Calculated properties

[r²SCAN] ZrTiAg, thin film exposing the (101) face, about 10 Å thick, with zinc in place of the outermost silver: work function Φ = 3.86 eV
[r²SCAN] hafnium diantimonide (HfSb₂) [I4/mcm], (101)-oriented surface, t_film = 6.8 Å: work function Φ = 4.49 eV
[WC] Pt5AgZn6 [Cmmm], (010) surface, 18.0 Å film: work function Φ = 4.65 eV
[GGA-PBEsol] Hf₃Pd₅(110) surface [P4/mmm], t_film = 9.6 Å: work function Φ = 4.29 eV
[r²SCAN] SrIrZn₂(10-10) surface [P6₃/mmc], t_film = 11.2 Å: work function Φ = 3.29 eV
[r²SCAN] CsCl-type ScPt(110) surface, t_film = 6.9 Å: work function Φ = 3.73 eV
[GGA-PBEsol] Sc₂Ni₂Si(100) surface [Immm], t_film = 5.8 Å: work function Φ = 4.04 eV
[DFT-LDA] arsenic(III) telluride (As₂Te₃), tellurium-site chlorine (3-fold site) in a sheet, 4.76% Cl doping (remark: doubtful): work function Φ = 4.59 eV
[GGA-PBEsol] Pt₃Ag₂(110) surface [I4/mmm], t_film = 3.9 Å: work function Φ = 5.34 eV
[optB88-vdW] Au₈Zn₂Sn(110) surface [C2/m], t_film = 7.7 Å (remark: doubtful: the cells may differ in a second way, such as a distortion that only some of them made, so their differences needn't come from the stated change): work function Φ = 4.76 eV
[vdW-DF2] TaNb11 [Immm], (001) surface, 9.8 Å film: work function Φ = 4.02 eV
[HSE] In₄SbTe₃(100) surface [I4/mmm], t_film = 9.2 Å (remark: doubtful): work function Φ = 4.37 eV
[rVV10] HfSeTe [Cm], two-dimensional (2D) nanosheet, 2-layer-thick film: work function Φ = 4.95 eV
[r²SCAN] IrPd₃As₈(0001) surface [R-3], t_film = 10.4 Å: work function Φ = 4.88 eV
[GGA-PBEsol] Y₅PtZn₄(101) surface [P4/mmm], t_film = 6.9 Å: work function Φ = 3.44 eV
[mBEEF] V₂CAs₂ [R-3m], two-dimensional (2D) nanosheet, 2-layer-thick film: work function Φ = 5.31 eV
[r²SCAN] FePd₄(110) surface [I4/m], t_film = 8.6 Å: work function Φ = 4.59 eV
[GGA-PBEsol] AgCuGa₄(101) surface [P4/mmm], t_film = 13.7 Å (remark: doubtful: the cells may differ in a second way, such as a distortion that only some of them made, so their differences needn't come from the stated change): work function Φ = 4.30 eV
[GGA-PBEsol] HfWSi, thin film exposing the (100) face, about 10 Å thick, with zirconium in place of the outermost hafnium: work function Φ = 3.28 eV
[r2SCAN+D3(BJ)-ATM] Sr₂Pt₂In(100) surface [C2/c], t_film = 19.9 Å: work function Φ = 2.81 eV
[r²SCAN] AgPSe(100) surface [Pnma], t_film = 12.3 Å: work function Φ = 4.57 eV
[r2SCAN+D3(BJ)-ATM+SOC] CuAlGe(110) surface [F-43m], t_film = 10.1 Å: work function Φ = 4.68 eV
[GGA-PBEsol] TaW₅(100) surface [C2/m], t_film = 14.3 Å: work function Φ = 4.29 eV
[TASK] YbHg2, (11-20) film, about 10 Å thick, with Au for the outermost Hg: work function Φ = 3.09 eV